PBEsol ΔSCF on r²SCAN+rVV10 geometries gives a C atom (bonded to 3 H and C; one of 4 alike) of intact adsorbed Si(OEt)4 on pristine Ir(111) (adsorbed at a surface density of 0.98 × 10¹⁴ per cm²) (remark: its lab check passed, but had no case like this) a C 1s core-level binding energy (CLBE, Fermi-level reference, aligned to one measured peak) of 284.45 eV. ωB97M(2)//PBE0-D3(BJ) predicts that the gas-phase reaction Cu(acac)(CO) → Cu(acac) + CO (acac: acetylacetonato) (remark: this method missed its lab check) has a BDE at 298 K of 172.8 kJ/mol. HISS predicts that an interstitial O2 molecule in amorphous In-Zn oxide (In:Zn = 1:2) (at a site beside a void where it rests at charge 0 as a triplet O2 molecule, with O bonded to Zn at 2.17 Å, Zn at 2.43 Å, and O bonded to no metal) (remark: a learned potential made the glass; not checked against measurements, and a related check on crystals missed; one site in one model) has an effective Hubbard correlation energy U of the defect of 0.96 eV. r²SCAN on HSE06 geometries gives Ge replacing N (GeN) in wurtzite aluminum nitride (charge +2, spin 3/2, about C3v symmetry, nucleus: N with 4 Al at 1.84 to 1.91 Å, 3.17 Å from the atom with the most spin, mean of 6 alike) an e²Qq/h (¹⁴N) of 0.26 MHz and an atomic spin population (Voronoi partitioning) of 0.071 electrons. r²SCAN-D4/SMD//B3LYP-D4 gives HF-assisted hydrolysis of the Si–F bond in Si(OSiH3)3–F (a cluster model of fluorinated SiO2) in aqueous solution (3 additional explicit water molecules, 1 M etchant, associative mechanism) (remark: this method missed its lab check) an overall free-energy barrier ΔG‡ (25 °C, largest climb from the reactants or any earlier minimum) of 73.3 kJ/mol and a log10 of the Eyring rate constant per bond (s⁻¹) at 25 °C and 1 M etchant of -0.1. RPBE ΔSCF on r²SCAN+rVV10 geometries gives a surface O atom (bonded to 3 Ti, and to Ga of the adsorbate; level with the adsorbate-free surface's top heavy atom) beside intact adsorbed GaMe3 on TiN(111), with a full layer of O in the places of the next N, and H on one O in three (coverage 1.08 per nm²) (remark: its lab check passed, but had no case like this; an idealized termination) an O 1s core-level binding energy (CLBE, Fermi-level reference, aligned to one measured peak) of 530.47 eV. r²SCAN with HSE06 band edges gives Ge replacing Al (GeAl) in sapphire (aluminum oxide) (chemical potentials referenced to the elemental phases) (remark: not checked against measurements) a formation energy for E_F in the middle of the band gap of 5.05 eV and a favoured charge state with the Fermi energy at the middle of the band gap of 1 e. r²SCAN with a full core hole predicts that an O atom (neighbours Ga at 1.83 Å (which has 4 O), Ga at 1.92 Å (4 O), In at 2.28 Å (4 O); 2.8 Å from the defect) at an O vacancy (charge 0; the missing O was bonded to 2 In and 2 Ga; nearest metals In at 1.6 Å, Ga at 2.0 Å, Ga at 2.4 Å, In at 2.6 Å and Zn at 2.9 Å) in amorphous InGaZnO4 (broadening width 1 eV, energies corrected to reproduce the experimental peak in ZnO) (remark: not checked against measurements; a learned potential made the glass) has an absolute height of the 1st of 3 peaks in the oxygen K-edge absorption spectrum of 0.74 Mb, an O K-edge absorption cross section at the 2nd of 3 peaks of 0.82 Mb and an O K-edge absorption cross section at the 3rd of 3 peaks of 0.65 Mb. HSE06-D3(BJ)//r²SCAN+rVV10 gives the reaction SiH2I2(g) → SiH2I* + I* (dissociative adsorption) at two bonded surface atoms (bare Ge and bare Ge) on otherwise H-covered Ge(110) (1.36 nm² cell) (remark: not checked against measurements) a reactant adsorption energy (negative if bound) of -0.80 eV and an overall reaction energy, from the separated reactants to the product of -2.45 eV. r²SCAN-D4//ωB97X-D3(BJ) gives the gas-phase dissociative ionization e⁻ + Si(OMe)4 → Si(OMe)3 + OCH3⁺ (rearranged) + 2 e⁻ (remark: not checked against measurements) a thermochemical threshold at 0 K of 12.40 eV. scalar-relativistic MP2 predicts that a free pair of neutral vanadium and lutetium atoms (lowest electronic state found, relative to the separated-atom limit) (remark: not checked against measurements) has an interaction energy at a separation of 0.35 Å of 6066.0 eV, an interaction energy at a separation of 0.4 Å of 4119.5 eV, an interaction energy at a separation of 0.45 Å of 2850.9 eV, an interaction energy at a separation of 0.5 Å of 2024.5 eV, an interaction energy at a separation of 0.6 Å of 1090.0 eV and an interaction energy at a separation of 0.7 Å of 613.3 eV. HSE06 on r²SCAN geometries gives Al interstitial in a-AlN (Fermi level at the middle of the band gap) (remark: not checked against measurements; a learned potential made the glass) a charge state with the lowest formation energy of 3 e.